| crystal | space group | theory | result |
|---|---|---|---|
| type-II clathrate silicon | Fd-3m | DFT-r2SCAN | rms displacement along one axis at 298 K (Si) 0.078 Å |
| rhombohedral CsSmS2 | R-3m | r2SCAN+rVV10 | rms displacement along one axis at 298 K (Cs) 0.128 Å; rms displacement along one axis at 298 K (Sm) 0.088 Å; rms displacement along one axis at 298 K (S) 0.095 Å |
| Rb4CdCl6 | R-3c | r2SCAN+rVV10 | rms displacement along one axis at 298 K (Rb) 0.160 Å; rms displacement along one axis at 298 K (Cd) 0.126 Å; rms displacement along one axis at 298 K (Cl) 0.148 Å |
| matlockite-type strontium chlorofluoride | P4/nmm | DFT-r2SCAN | rms displacement along one axis at 298 K (Sr) 0.092 Å; rms displacement along one axis at 298 K (Cl) 0.111 Å; rms displacement along one axis at 298 K (F) 0.102 Å |
| tetragonal SrCaSb | I4/mmm | r2SCAN+rVV10 | rms displacement along one axis at 298 K (Sr) 0.110 Å; rms displacement along one axis at 298 K (Ca) 0.108 Å; rms displacement along one axis at 298 K (Sb) 0.098 Å |
| rhombohedral BaSc3(BO3)4 | R32 | DFT-r2SCAN | rms displacement along one axis at 298 K (Ba) 0.091 Å; rms displacement along one axis at 298 K (Sc) 0.076 Å; rms displacement along one axis at 298 K (B) 0.078 Å; rms displacement along one axis at 298 K (O) 0.095 Å |
| tetragonal TlSe | I4/mcm | r2SCAN+rVV10 | rms displacement along one axis at 298 K (Tl) 0.193 Å; rms displacement along one axis at 298 K (Se) 0.156 Å |
| 1T-tin diselenide | P-3m1 | r2SCAN+rVV10 | rms displacement along one axis at 298 K (Sn) 0.118 Å; rms displacement along one axis at 298 K (Se) 0.117 Å |